Calculated properties

GdLuO3 [P3m1]
functional: DFT (PBEsol)
volumetric mass density: 9.691 g/cm3
mean nearest-neighbour distance: 2.237 angstrom
unit-cell edge length a: 3.618 angstrom
c-axis lattice parameter: 5.747 angstrom
mean bond length between the Lu site and its 4 nearest neighbours: 2.153 angstrom

FeS [P63mc]
functional: DFT (PBE)
remark: doubtful
volumetric mass density: 4.842 g/cm3
mean nearest-neighbour distance: 2.131 angstrom
unit-cell edge length a: 3.378 angstrom
c-axis lattice parameter: 6.102 angstrom
minimum Fe–neighbor distance d_min: 2.131 angstrom
measured: FeS (troilite, P-62c): density = 4.84 g/cm³ (X-ray density)

rocksalt AlN
functional: DFT (PBEsol)
volumetric mass density: 4.118 g/cm3
mean nearest-neighbour distance: 2.022 angstrom
unit-cell edge length a: 4.044 angstrom
mean bond length between the Al site and its 6 nearest neighbours: 2.022 angstrom
measured: a = 4.04 Å (rocksalt); AlN (P63mc): density = 3.3 g/cm³ (ceramic, AlN > 97%)

TaP [Fm-3m]
functional: r2SCAN meta-GGA
volumetric mass density: 10.93 g/cm3
mean nearest-neighbour distance: 2.525 angstrom
unit-cell edge length a: 5.051 angstrom
mean bond length between the P site and its 6 nearest neighbours: 2.525 angstrom
measured: TaP (NbAs type, I41md): density = 10.9 g/cm³

La5Bi3 [P63/mcm]
functional: DFT (PBEsol)
volumetric mass density: 8.330 g/cm3
mean nearest-neighbour distance: 3.271 angstrom
unit-cell edge length a: 9.580 angstrom
c-axis lattice parameter: 6.629 angstrom
mean distance between the La site and its first-shell neighbors: 3.570 angstrom

Ti2WPdSi4 [Pm]
functional: DFT (PBEsol)
volumetric mass density: 7.194 g/cm3
mean nearest-neighbour distance: 2.430 angstrom
unit-cell edge length a: 4.828 angstrom
b-axis lattice constant: 3.617 angstrom
c-axis lattice parameter: 6.586 angstrom
conventional unit cell angle β: 90.94 deg

KInHf2Se6 [Amm2]
functional: DFT (PBEsol)
volumetric mass density: 5.834 g/cm3
mean nearest-neighbour distance: 2.690 angstrom
unit-cell edge length a: 10.11 angstrom
b-axis lattice constant: 7.449 angstrom
c-axis lattice parameter: 7.447 angstrom
mean bond length between the In site and its 5 nearest neighbours: 2.810 angstrom

Pd4Co2Si3 [Amm2], (010)-layered antiferromagnetic order
functional: DFT (PBEsol)
volumetric mass density: 9.037 g/cm3
mean nearest-neighbour distance: 2.337 angstrom

BaPbSn2O6 [P4/mmm]
functional: DFT (PBEsol)
volumetric mass density: 8.183 g/cm3
mean nearest-neighbour distance: 2.213 angstrom
unit-cell edge length a: 4.099 angstrom
c-axis lattice parameter: 8.189 angstrom
mean bond length between the Sn site and its 6 nearest neighbours: 2.049 angstrom

Pb4Sn3Se7 [R-3m], R-3m order with 14% unlike pairs
functional: DFT-LDA
volumetric mass density: 7.707 g/cm3
mean nearest-neighbour distance: 2.981 angstrom
unit-cell edge length a: 4.229 angstrom
c-axis lattice parameter: 72.54 angstrom

Nb4AlN5 [R-3m]
functional: DFT-LDA
volumetric mass density: 7.810 g/cm3
mean nearest-neighbour distance: 2.126 angstrom
unit-cell edge length a: 2.993 angstrom
c-axis lattice parameter: 38.53 angstrom
mean bond length between the Al site and its 6 nearest neighbours: 2.053 angstrom

RuAl3 [P-6m2]
functional: DFT (PBEsol)
volumetric mass density: 5.005 g/cm3
mean nearest-neighbour distance: 2.600 angstrom
unit-cell edge length a: 2.884 angstrom
c-axis lattice parameter: 8.382 angstrom
mean bond length between the Ru site and its 6 nearest neighbours: 2.521 angstrom